| Compound | Case | Functional | Remark | ¹¹⁵In NMR quadrupolar coupling parameter C_Q [MHz] | EFG asymmetry parameter η |
|---|---|---|---|---|---|
| InGaZnO4 in the amorphous state | In atom (with a share of the trapped electrons; neighbours O at 2.13, 2.16, 2.16 and 2.37 Å; nearest metal Zn at 2.58 Å; 4.56 Å from the defect) at interstitial H (charge -1; as a hydroxyl; nearest metals Ga at 2.5 Å, Ga at 2.5 Å, Zn at 2.6 Å, Zn at 3.0 Å and In at 3.3 Å) | LAK on r2SCAN geometries | such values missed their lab check, which had only other elements; a learned potential made the glass; it may ionize in a larger cell; metals trap two of the electrons, and in HSE06 such forms are almost never as stable as charge +1; includes a lasting rearrangement of the glass | -249 | 0.78 |